Computed values

Calculations on Al substituting for Mo in WMoTe4 (space group P-6m2) (1 in 4) with rev-vdW-DF2 (remark: doubtful: the moment doesn't fit the electron count, so bands are partly filled on this k-mesh) yield a net spin magnetisation per cell of 2.336 μB and a largest on-site spin moment of 0.393 μB.

Calculations on a (100) slab of CsLiTeO₄ (space group I4̄, #82) (d_slab = 9.1 Å) with DFT-PBE yield an E_vac − E_CBM of 4.12 eV.

Calculations on the point defect Vac_K⁰ in K₂TaNbO₆ (space group Fm3̄m, #225) (40-atom supercell, elemental reference states) with PET-OMat-S+D3(BJ) (machine-learned potential) yield an E_f of 3.98 eV.

Calculations on a (100) slab of LaAgCoGe₂ (space group I4̄m2, #119) (d_slab = 8.4 Å) with DFT-PBEsol yield a γ_surf of 1.24 J m-2.

With DFT-PBE, we obtain for a two-dimensional (2D) nanosheet of In₃GaS₄ (remark: doubtful) an ionization potential (IP) of 6.26 eV.

With DFT-PBEsol, we obtain for a (100) slab of zirconium germanate (space group I4̄m2, #119) (d_slab = 7.7 Å) (remark: doubtful: it includes the strain energy of another functional's geometry) a γ_surf of 0.91 J m-2.

Calculations on a two-dimensional (2D) nanosheet of CdI2-type hafnium disulphide (2L) with GLLB-SC yield a hole eff. mass (directional harmonic avg.) of 0.309 m_e.

Calculations on a two-dimensional (2D) nanosheet of InGaSeTe with r2SCAN+D3(BJ) (remark: doubtful) yield an ionization potential (IP) of 5.12 eV.

Calculations on HfNi₄AsP (space group Cmmm, #65) with revTPSS (remark: doubtful: it includes the strain energy of another functional's geometry) yield a ΔE_mix vs. P42/mnm HfNi₄As₂ and P42/mnm HfNi₄P₂ of 6.641 meV/atom.

Calculations on the point defect Sn_Si (8-fold site) in Ca₅Si₃ (space group Fmmm, #69) (1 out of 12) with DFT-PBEsol (remark: doubtful) yield an electronic density of states near the Fermi level (within about 0.4 eV) of 0.408 states/eV per atom.

With DFT-PBE, we obtain for Al₂GaB₃N₃P₃ (space group P31m, #157) a formation enthalpy of -0.64 eV atom⁻¹.

Calculations on HfNb2VO8 (space group P2/m) with PET-OMat-S (machine-learned potential) yield a modulus of rigidity (Hill average) of 76.16 GPa, a VRH-averaged elastic modulus E of 199.7 GPa, a highest zone-center phonon frequency of the computed cell of 755.2 cm⁻¹, a Poisson's ratio from the Hill-averaged bulk and shear moduli of 0.311, an aggregate compressional wave velocity V_P of 6.742 km s⁻¹ and a transverse wave speed c_T in a polycrystalline solid of 3.528 km s⁻¹.